DFT results

compound  case  method  remark  result
amorphous 1:3:2 indium-gallium-zinc oxide  Ga atom (with a share of the trapped electrons; neighbours O at 1.87, 1.94 and 1.98 Å; nearest metal In at 2.69 Å; 2.42 Å from the defect) at interstitial H (charge -1; as a hydroxyl; nearest metals Ga at 2.4 Å, Ga at 2.7 Å, Ga at 2.7 Å, Zn at 2.7 Å and Zn at 2.7 Å)  r2SCAN  such values missed their lab check; a learned potential made the glass; metals trap two of the electrons, and in HSE06 such forms are almost never as stable as charge +1; includes a lasting rearrangement of the glass  ⁷¹Ga quadrupolar coupling constant C_Q -30.7 MHz; EFG asymmetry parameter η 0.32
amorphous In-Ga mixed oxide with a molar In-to-Ga ratio of 1:2  Ga atom (with a share of the trapped electrons; neighbours O at 1.87, 1.99, 2.02 and 2.02 Å; nearest metal In at 2.96 Å; 1.79 Å from the defect) at an O vacancy (charge 0; the missing O was bonded to 3 In and 1 Ga; nearest metals Ga at 1.8 Å, In at 2.0 Å, In at 2.0 Å, In at 2.8 Å and In at 3.6 Å)  LAK on r2SCAN geometries  such values missed their lab check; a learned potential made the glass; the sign means little, as η is near 1  ⁷¹Ga quadrupolar coupling constant C_Q -8.9 MHz; EFG asymmetry parameter η 0.90
amorphous Ga-Zn mixed oxide with a molar Ga-to-Zn ratio of 1:1  Ga atom (bonded to 4 O; 3.34 Å from the defect) at an O vacancy (charge 0; the missing O was bonded to 2 Ga and 1 Zn; nearest metals Zn at 1.5 Å, Ga at 1.6 Å, Ga at 2.5 Å, Zn at 3.0 Å and Ga at 3.3 Å)  HSE06 on r2SCAN geometries  such values missed their lab check; a learned potential made the glass  ⁷¹Ga quadrupolar coupling constant C_Q -11.3 MHz
amorphous In-Ga mixed oxide with a molar In-to-Ga ratio of 2:1  Ga atom (bonded to 5 O; 2.98 Å from the defect) at interstitial H (charge -1; as H on metal; nearest metals Ga at 1.6 Å, In at 2.1 Å, Ga at 3.0 Å, Ga at 3.1 Å and Ga at 3.4 Å)  HSE06 on r2SCAN geometries  such values missed their lab check; a learned potential made the glass; usually not the lowest form at this charge  ⁷¹Ga quadrupolar coupling constant C_Q 11.5 MHz
amorphous 1:2:1 indium-gallium-zinc oxide  Ga atom (bonded to 4 O; 3.06 Å from the defect) at an O vacancy (charge 0; the missing O was bonded to 2 Ga and 1 Zn; nearest metals Ga at 1.6 Å, Ga at 1.9 Å, Zn at 2.6 Å, Ga at 3.0 Å and Ga at 3.1 Å)  LAK on r2SCAN geometries  such values missed their lab check; a learned potential made the glass  ⁷¹Ga quadrupolar coupling constant C_Q 8.8 MHz
amorphous In-Ga-Zn oxide (In:Ga:Zn = 1:4:1)  Ga atom (bonded to 3 O and 1 H; to 4 O without the defect; 1.76 Å from the defect) at an O vacancy holding one H (charge +1; as H on metal; the missing O was bonded to 1 In and 2 Ga; nearest metals Ga at 1.8 Å, Ga at 1.9 Å, In at 2.4 Å, Ga at 3.2 Å and Ga at 3.5 Å)  LAK on r2SCAN geometries  such values missed their lab check; a learned potential made the glass  ⁷¹Ga quadrupolar coupling constant C_Q 23.9 MHz
amorphous In-Ga mixed oxide with a molar In-to-Ga ratio of 1:1  Ga atom (bonded to 4 O; 3.03 Å from the defect) at an O vacancy with one H 2.6 Å away (charge -1; as H on metal; the missing O was bonded to 2 In and 1 Ga; the metals nearest to the vacant site are Ga at 1.6 Å, In at 1.9 Å, In at 2.0 Å, Ga at 3.6 Å and In at 3.7 Å)  r2SCAN  such values missed their lab check; a learned potential made the glass; metals trap two of the electrons, and in HSE06 such forms are almost never as stable as charge +1  ⁷¹Ga quadrupolar coupling constant C_Q -8.2 MHz; EFG asymmetry parameter η 0.55
Ga2O3 (amorphous)  Ga atom (bonded to 4 O; 3.98 Å from the defect) at interstitial H (charge -1; as H on metal; nearest metals Ga at 1.6 Å, Ga at 2.0 Å, Ga at 3.1 Å, Ga at 3.6 Å and Ga at 3.6 Å)  r2SCAN  such values missed their lab check; a learned potential made the glass; usually not the lowest form at this charge  ⁷¹Ga quadrupolar coupling constant C_Q -11.6 MHz; EFG asymmetry parameter η 0.32
amorphous Ga-Zn mixed oxide with a molar Ga-to-Zn ratio of 1:2  Ga atom (bonded to 4 O; 2.36 Å from the defect) at an O vacancy holding one H (charge +1; as H on metal; the missing O was bonded to 2 Ga and 1 Zn; nearest metals Zn at 1.9 Å, Ga at 2.0 Å, Ga at 2.4 Å, Zn at 3.2 Å and Ga at 3.3 Å)  r2SCAN  such values missed their lab check; a learned potential made the glass  ⁷¹Ga quadrupolar coupling constant C_Q 24.2 MHz; EFG asymmetry parameter η 0.49
amorphous In-Ga oxide (In:Ga = 1:5)  Ga atom (bonded to 4 O; to 5 O without the defect; 2.42 Å from the defect) at an O vacancy (charge +2; the missing O was bonded to 4 Ga; nearest metals Ga at 2.1 Å, Ga at 2.3 Å, Ga at 2.4 Å, Ga at 2.7 Å and Ga at 3.1 Å)  HSE06 on r2SCAN geometries  such values missed their lab check; a learned potential made the glass; includes a lasting rearrangement of the glass  ⁷¹Ga quadrupolar coupling constant C_Q -9.9 MHz
amorphous 4:1:1 indium-gallium-zinc oxide  Ga atom (bonded to 5 O; 3.61 Å from the defect) at an O vacancy (charge 0; the missing O was bonded to 3 In; nearest metals In at 1.7 Å, In at 2.1 Å, In at 2.5 Å, In at 3.1 Å and In at 3.1 Å)  HSE06 on r2SCAN geometries  such values missed their lab check; a learned potential made the glass; it may ionize in a larger cell  ⁷¹Ga quadrupolar coupling constant C_Q -17.2 MHz
amorphous 2:1:1 indium-gallium-zinc oxide  Ga atom (neighbours O at 1.80, 1.85, 1.89 and 1.93 Å; nearest metal In at 2.92 Å; 1.67 Å from the defect) at an O vacancy (charge +2; the missing O was bonded to 1 In and 2 Ga; nearest metals Ga at 1.7 Å, Ga at 2.2 Å, In at 2.3 Å, Zn at 3.1 Å and In at 3.3 Å)  r2SCAN  such values missed their lab check; a learned potential made the glass; includes a lasting rearrangement of the glass; the sign means little, as η is near 1  ⁷¹Ga quadrupolar coupling constant C_Q -20.7 MHz; EFG asymmetry parameter η 0.96
amorphous In-Ga-Zn oxide (In:Ga:Zn = 1:3:6)  Ga atom (bonded to 5 O at 1.82 to 2.07 Å), defect-free, quenched sample 6  r2SCAN with semicore states  such values missed their lab check; a learned potential made the glass  ⁷¹Ga quadrupolar coupling constant C_Q -24.4 MHz
amorphous In-Ga-Zn oxide (In:Ga:Zn = 2:3:1)  Ga atom (bonded to 4 O; 3.82 Å from the defect) at an O vacancy holding one H (charge +1; as H on metal; the missing O was bonded to 1 In and 2 Ga; nearest metals Ga at 1.8 Å, In at 1.9 Å, Ga at 2.8 Å, Ga at 3.3 Å and Ga at 3.4 Å)  r2SCAN  such values missed their lab check; a learned potential made the glass  ⁷¹Ga quadrupolar coupling constant C_Q 26.9 MHz; EFG asymmetry parameter η 0.21
amorphous In-Ga-Zn oxide (In:Ga:Zn = 3:1:2)  Ga atom (bonded to 4 O; 3.09 Å from the defect) at interstitial H (charge +1; as a hydroxyl; nearest metals Zn at 2.4 Å, Zn at 2.5 Å, Zn at 2.7 Å, Zn at 2.8 Å and Ga at 3.1 Å)  r2SCAN  such values missed their lab check; a learned potential made the glass  ⁷¹Ga quadrupolar coupling constant C_Q 17.4 MHz; EFG asymmetry parameter η 0.48
amorphous Ga-Zn mixed oxide with a molar Ga-to-Zn ratio of 2:1  Ga atom (bonded to 4 O; 3.42 Å from the defect) at an O vacancy (charge +2; the missing O was bonded to 2 Ga and 1 Zn; nearest metals Ga at 2.3 Å, Zn at 2.3 Å, Ga at 2.4 Å, Ga at 3.1 Å and Ga at 3.4 Å)  r2SCAN  such values missed their lab check; a learned potential made the glass  ⁷¹Ga quadrupolar coupling constant C_Q 17.4 MHz; EFG asymmetry parameter η 0.26
amorphous In-Ga oxide (In:Ga = 3:1)  Ga atom (neighbours O at 1.84, 1.87, 1.91, 2.01 and 2.10 Å; nearest metal In at 3.04 Å; 2.38 Å from the defect) at an O vacancy (charge +2; the missing O was bonded to 3 In and 1 Ga; nearest metals In at 2.1 Å, Ga at 2.4 Å, In at 2.5 Å, In at 2.7 Å and Ga at 3.3 Å)  r2SCAN  such values missed their lab check; a learned potential made the glass  ⁷¹Ga quadrupolar coupling constant C_Q -18.2 MHz; EFG asymmetry parameter η 0.57
amorphous 3:2:1 indium-gallium-zinc oxide  Ga atom (bonded to 4 O at 1.81 to 1.86 Å), defect-free, melt-quenched sample 7  LAK on r2SCAN geometries  such values missed their lab check; a learned potential made the glass; the sign means little, as η is near 1  ⁷¹Ga quadrupolar coupling constant C_Q -8.9 MHz
amorphous 10:1:1 indium-gallium-zinc oxide  Ga atom (bonded to 4 O; 3.89 Å from the defect) at an O vacancy (charge +2; the missing O was bonded to 4 In; nearest metals In at 2.1 Å, In at 2.4 Å, In at 2.4 Å, In at 2.7 Å and In at 3.6 Å)  HSE06 on r2SCAN geometries  such values missed their lab check; a learned potential made the glass  ⁷¹Ga quadrupolar coupling constant C_Q -16.1 MHz
amorphous 3:1:1 indium-gallium-zinc oxide  Ga atom (bonded to 4 O; 3.69 Å from the defect) at an O vacancy holding two H (charge +2; as one H on metal and a hydroxyl; the missing O was bonded to 4 In; nearest metals In at 2.1 Å, In at 2.5 Å, In at 2.6 Å, In at 3.1 Å and In at 3.7 Å)  HSE06 on r2SCAN geometries  such values missed their lab check; a learned potential made the glass; the sign means little, as η is near 1  ⁷¹Ga quadrupolar coupling constant C_Q -23.5 MHz
amorphous Ga-Zn oxide (Ga:Zn = 5:1)  Ga atom (with a share of the trapped electrons; neighbours O at 1.84, 1.89 and 1.92 Å; nearest metal Ga at 2.45 Å; 1.56 Å from the defect) at an O vacancy (charge 0; the missing O was bonded to 2 Ga and 1 Zn; nearest metals Ga at 1.6 Å, Ga at 1.6 Å, Zn at 2.3 Å, Ga at 2.9 Å and Ga at 3.2 Å)  LAK on r2SCAN geometries  such values missed their lab check; a learned potential made the glass  ⁷¹Ga quadrupolar coupling constant C_Q 21.5 MHz; EFG asymmetry parameter η 0.58
amorphous 4:2:3 indium-gallium-zinc oxide  Ga atom (with a share of the trapped electrons; neighbours O at 1.90, 1.94 and 1.99 Å; nearest metal Zn at 2.68 Å; 1.66 Å from the defect) at an O vacancy holding one H (charge -1; as H on metal; the missing O was bonded to 1 In, 1 Ga and 2 Zn; nearest metals Zn at 1.6 Å, Ga at 1.7 Å, Zn at 2.0 Å, In at 2.6 Å and Zn at 3.2 Å)  r2SCAN  such values missed their lab check; a learned potential made the glass; it may ionize in a larger cell; metals trap two of the electrons, and in HSE06 such forms are almost never as stable as charge +1  ⁷¹Ga quadrupolar coupling constant C_Q -15.3 MHz; EFG asymmetry parameter η 0.74
amorphous In-Ga-Zn oxide (In:Ga:Zn = 2:1:3)  Ga atom (bonded to 4 O at 1.80 to 1.89 Å), defect-free, quenched sample 6  r2SCAN with semicore states  such values missed their lab check; a learned potential made the glass  ⁷¹Ga quadrupolar coupling constant C_Q 18.6 MHz
amorphous 5:1:6 indium-gallium-zinc oxide  Ga atom (bonded to 5 O; 3.39 Å from the defect) at an O vacancy holding one H (charge -1; as H on metal; the missing O was bonded to 2 In and 2 Zn; nearest metals Zn at 1.8 Å, In at 1.9 Å, In at 1.9 Å, Zn at 2.5 Å and Zn at 3.1 Å)  r2SCAN  such values missed their lab check; a learned potential made the glass; the structure isn't a minimum in HSE06; metals trap two of the electrons, and in HSE06 such forms are almost never as stable as charge +1  ⁷¹Ga quadrupolar coupling constant C_Q -26.3 MHz; EFG asymmetry parameter η 0.36